Simulation summary

r²SCAN+U run on RbFe₂OF₅ in Imma finished: theoretical density = 3.66 g cm⁻³, energy relative to competing phases = 67 meV atom⁻¹
r²SCAN run on sodium lithium silicide NaLi₂Si in P6₃/mmc finished: theoretical density = 1.32 g cm⁻³, energy relative to competing phases = 221 meV atom⁻¹, cohesive energy per atom = 2.21 eV/atom, electronic density of states at the Fermi level N(EF) = 0.58 per eV per atom
r²SCAN+D4 run on SiH₃Cl (monochlorosilane) in Cmc2₁ finished: theoretical density = 1.38 g cm⁻³, energy relative to competing phases = -7 meV atom⁻¹
r²SCAN+rVV10 run on Mn₂SiTe₄ in Pccm finished: theoretical density = 4.92 g cm⁻³, energy relative to competing phases = 36 meV atom⁻¹, cohesive energy per atom = 3.44 eV/atom